DFT results

| crystal | space group | theory | remark | result |
|---|---|---|---|---|
| Cs₂CoS₂F | P3̄m1, No. 164 | r2SCAN+rVV10 | - | hole mass (harmonic mean over directions) 2.506 m_e |
| Pb₂Sb₂O₄IBr | Pm, No. 6 | DFT-r2SCAN | - | hole mass (harmonic mean over directions) 1.199 m_e; highest zone-centre vibration of the computed cell 574.9 cm⁻¹; energy of mixing from PbSbO2I and PbSbO2Br in the P21/m structure 3.246 meV/atom |
| LiCa2PO | P4/mmm | DFT (LDA) | - | hole mass (harmonic mean over directions) 0.170 m_e |
| Sr2PtO4 | Imma | DFT-PBEsol | - | hole mass (harmonic mean over directions) 1.727 m_e; shear modulus (Hill average) 17.67 GPa; Young's modulus (Hill average) 49.98 GPa; Poisson's ratio (Hill average) 0.415; longitudinal speed of sound in a polycrystal 4.302 km/s |
| Ca₂SnTe₃ | P3̄m1, No. 164 | DFT-r2SCAN | - | hole mass (harmonic mean over directions) 0.344 m_e |
| RbMgCsF₄ | I4mm, No. 107 | r2SCAN+D3(BJ) | - | hole mass (harmonic mean over directions) 1.984 m_e |
| Y2ZrO5 | Cmcm | r2SCAN+D3(BJ) | - | hole mass (harmonic mean over directions) 1.344 m_e |
| MgHgC₄N₄S₄ | I4̄, No. 82 | DFT-PBEsol | - | hole mass (harmonic mean over directions) 3.345 m_e; shear modulus (Hill average) 3.04 GPa; Young's modulus (Hill average) 7.49 GPa; elastic constant C11 19.79 GPa; elastic constant C12 2.18 GPa |
| MgCd₂Zn₂O₅ | Imm2, No. 44 | WC | - | hole mass (harmonic mean over directions) 0.414 m_e |
| cadmium metastannate (CdSnO₃) | R3c, No. 161 | r2SCAN+rVV10 | - | hole mass (harmonic mean over directions) 2.175 m_e; energy relative to the R-3 structure 8.08 meV/atom |
| Na₄BaSr₃As₄ | P4̄3m, No. 215 | DFT-r2SCAN | doubtful | hole mass (harmonic mean over directions) 1.653 m_e |
| SrBaAgBi | F4̄3m, No. 216 | DFT-r2SCAN | doubtful: the gap is so narrow that the bands may be inverted | hole mass (harmonic mean over directions) 0.184 m_e |
| CsRb3Co2O4 | Amm2 | r2SCAN+rVV10 | doubtful | hole mass (harmonic mean over directions) 1.187 m_e |
| Al₂IBr | C2/m, No. 12 | rVV10 | doubtful: the gap is so narrow that the bands may be inverted | hole mass (harmonic mean over directions) 0.263 m_e |
| Mg₆CdO₇ | I4/mmm, No. 139 | DFT (LDA) | - | hole mass (harmonic mean over directions) 0.615 m_e |
| CdAl₂Se₃Te | P1, No. 1 | BEEF-vdW | doubtful | hole mass (harmonic mean over directions) 1.330 m_e |
| Rb₂PBr₅ | I4mm, No. 107 | rMGGAC | - | hole mass (harmonic mean over directions) 2.376 m_e |
| BaSrC₂O₆ | P2₁/m, No. 11 | r2SCAN+rVV10 | doubtful | hole mass (harmonic mean over directions) 2.876 m_e |
| Ca₆SSe₅ | C2/m, No. 12 | DFT-PBEsol | - | hole mass (harmonic mean over directions) 0.392 m_e; shear modulus (Hill average) 35.82 GPa; Young's modulus (Hill average) 87.82 GPa; highest zone-centre vibration of the computed cell 258.6 cm⁻¹; Poisson's ratio (Hill average) 0.226; longitudinal speed of sound in a polycrystal 5.208 km/s |
| CdIn₂GeO₆ | R3̄, No. 148 | TM | - | hole mass (harmonic mean over directions) 1.665 m_e |
| LiScTe2 | R-3m | LDA (VWN) | - | hole mass (harmonic mean over directions) 0.272 m_e |
| AlSiS3 | C2/m | r2SCAN+D3(BJ) | - | hole mass (harmonic mean over directions) 0.850 m_e; highest zone-centre vibration of the computed cell 580.1 cm⁻¹ |
| ZnIn₂S₂TeSe | P1, No. 1 | optB86b-vdW | - | hole mass (harmonic mean over directions) 0.269 m_e |
| Zr₃S₂Se₄ | R3, No. 146 | r2SCAN+D3(BJ) | - | hole mass (harmonic mean over directions) 0.643 m_e |
| potassium dichloroiodate (KICl₂) | R3̄m, No. 166 | DFT-r2SCAN | - | hole mass (harmonic mean over directions) 1.359 m_e |
| CsAgH2I4 | I422 | DFT (LDA) | - | hole mass (harmonic mean over directions) 0.379 m_e |
| Ba₂SrV₂O₈ | R3̄m, No. 166 | DFT-PBEsol | - | hole mass (harmonic mean over directions) 2.468 m_e; shear modulus (Hill average) 32.87 GPa; Young's modulus (Hill average) 86.97 GPa; elastic constant C11 112.0 GPa; elastic constant C12 53.62 GPa; elastic constant C13 62.17 GPa |
| cesium bifluoride (CsHF₂) | R3̄m, No. 166 | DFT-PBEsol | doubtful | hole mass (harmonic mean over directions) 3.523 m_e |
| ZnHfS₃ | R3̄c, No. 167 | DFT-r2SCAN | - | hole mass (harmonic mean over directions) 0.418 m_e; highest zone-centre vibration of the computed cell 394.8 cm⁻¹ |
| SrCa2N2 | P-3m1 | HLE17 | - | hole mass (harmonic mean over directions) 1.775 m_e |
| Li2ScBiTe4 | P2/m | DFT-PBEsol | - | hole mass (harmonic mean over directions) 0.234 m_e; shear modulus (Hill average) 21.96 GPa; Young's modulus (Hill average) 54.71 GPa; Poisson's ratio (Hill average) 0.246; longitudinal speed of sound in a polycrystal 3.295 km/s |
| LaGe₂NbO₈ | I4̄m2, No. 119 | v2-sregTM | doubtful | hole mass (harmonic mean over directions) 0.886 m_e |